Calculated properties

- tetragonal Ti₂SiAs₃ (space group P-4m2, tetragonal), As_Si×, 48-atom host supercell, chemical potentials taken from the elemental phases: r²SCAN formation energy 0.30 eV
- Ti4NiAgAl6 (space group Imm2), neutral O interstitial, 24-atom cell, from the pure elements: GGA-PBEsol formation energy -2.80 eV
- monoclinic ordered AlTeCl₀.₅Br₀.₅ (space group Cm, monoclinic), Va_Al× (next to 1 Br), 36-atom host supercell, chemical potentials taken from the elemental phases: r2SCAN+D3(BJ) (remark: doubtful) formation energy 3.53 eV
- trigonal SnSi₁₁ (space group P31m, trigonal), Va_Si× (site 5 of 5), Si-rich limit, 36-atom supercell: r²SCAN (remark: doubtful: it includes the strain energy of another functional's geometry) formation energy 3.73 eV
- cubic silver(III) fluoride (space group Im-3, cubic), Oᵢ×, F-rich limit, 32-atom supercell: HSE06 (remark: doubtful: it includes the strain energy of another functional's geometry) formation energy 1.71 eV
- tetragonal IrRh₈ (space group I4/mmm, tetragonal), Oᵢ×, Ir-rich limit, 27-atom supercell: GGA-PBEsol formation energy 1.84 eV
- tetragonal Y₂TaPd₉ (space group P4/mmm, tetragonal), Bᵢ×, 24-atom host supercell, chemical potentials taken from the elemental phases: OFR2 (remark: doubtful: it includes the strain energy of another functional's geometry) formation energy 0.11 eV
- Mg2Sc6C (space group Fm-3m), neutral Mg vacancy, 36-atom cell, from the pure elements: PET-OMat-S (machine-learned potential) formation energy 2.02 eV
- tetragonal TaWGe₂Si₂ (space group P4/mmm, tetragonal), Ge_W×, 24-atom host supercell, chemical potentials taken from the elemental phases: LDA (remark: doubtful: it includes the strain energy of another functional's geometry) formation energy 3.77 eV
- tetragonal BaRh₂P₂ (space group I4/mmm, tetragonal), Rh_P×, 25-atom host supercell, chemical potentials taken from the elemental phases: r²SCAN formation energy 1.37 eV
- rhombohedral Y₃In₃ZrTe₈ (space group R-3m, rhombohedral), Zr_In×, 30-atom host supercell, chemical potentials taken from the elemental phases: r²SCAN formation energy 0.81 eV
- PtAg5 (space group P4/mmm), neutral Ag vacancy (site 2 of 3), 24-atom cell, Pt-rich: GGA-PBEsol formation energy 0.98 eV
- tetragonal silver aluminum diselenide (space group P-4m2, tetragonal), Ag_Se×, 32-atom host supercell, chemical potentials taken from the elemental phases: r2SCAN+D3(BJ)-ATM formation energy 3.75 eV
- monoclinic ordered Sn₀.₅Si₀.₂₅Ge₀.₂₅O₂ (space group C2, monoclinic), Va_O× (site 3 of 4), 24-atom host supercell, chemical potentials taken from the elemental phases: r²SCAN formation energy 3.67 eV
- tetragonal HfPd₂In (space group P4/mmm, tetragonal), Hf_In×, 32-atom host supercell, chemical potentials taken from the elemental phases: r²SCAN formation energy 0.11 eV
- Mg3Cd2HgTe6 (space group Cm), neutral Cd vacancy (site 1 of 2), 36-atom cell, from the pure elements: LDA (remark: doubtful: it includes the strain energy of another functional's geometry) formation energy 2.92 eV
- rhombohedral Hf₃Zr₃TaN₈ (space group R-3m, rhombohedral), Va_N× (5-fold site), 30-atom host supercell, chemical potentials taken from the elemental phases: GGA-PBEsol formation energy 3.29 eV
- orthorhombic TaNiSi (space group Pnma, orthorhombic), Si_Ni×, 24-atom host supercell, chemical potentials taken from the elemental phases: r2SCAN-L (remark: doubtful: it includes the strain energy of another functional's geometry) formation energy 1.47 eV
- hexagonal caesium cadmium bromide (space group P6₃/mmc, hexagonal), Cdᵢ×, 30-atom host supercell, chemical potentials taken from the elemental phases: HSE06 (remark: doubtful: it includes the strain energy of another functional's geometry) formation energy 1.71 eV
- tetragonal Ta₂Ru₃Co₃ (space group P4mm, tetragonal), Va_Ru× (next to 4 Co, 4 Ru and 4 Ta), 32-atom host supercell, chemical potentials taken from the elemental phases: GGA-PBEsol formation energy 2.44 eV
- tetragonal CrPd₅Te (space group P4/mmm, tetragonal), Va_Te×, 28-atom host supercell, chemical potentials taken from the elemental phases: GGA-PBEsol (remark: not the ground state) formation energy 2.68 eV
- monoclinic Al₈N₇P (space group Cm, monoclinic), Va_N× (site 1 of 7), 32-atom host supercell, chemical potentials taken from the elemental phases: HSE06 (remark: doubtful: it includes the strain energy of another functional's geometry) formation energy 5.55 eV
- trigonal Cd₅HgS₃Se₃ (space group P3m1, trigonal), Va_S× (site 3 of 3), 36-atom host supercell, chemical potentials taken from the elemental phases: r²SCAN formation energy 3.06 eV
- CaMg8Al4 (space group C2/m), neutral Mg vacancy (12-fold site), 26-atom cell, from the pure elements: r²SCAN formation energy 0.90 eV